## ordered SrTe0.8S0.2 in I4/mmm
r2SCAN+rVV10 results
volume: 35.2 Å³/atom

## CaLa5Ga6 in Cmmm
r²SCAN results
volume: 26.4 Å³/atom

## ZrTi2Pt4Sb4 in I-42m
r²SCAN results
volume: 22.0 Å³/atom

## La4GeSbSe2 in P2/m
r2SCAN+rVV10 results
volume: 30.6 Å³/atom